HF-modified Si(100) (6.8 HF nm⁻² added to the bare p(2×2) buckled-dimer surface), recoil ejection of SiF3 from the surface, kick along the outward normal to the group SiF3 as a whole, which has 1 Si-Si bond to the surface and whose Si lies 1.17 Å below the highest atom, 1.18 nm² cell at 0 K, one trajectory after a recoil of 4.895 eV | r2SCAN molecular dynamics | maximum atomic displacement in the slab as the SiF₃ clears the surface 0.45 Å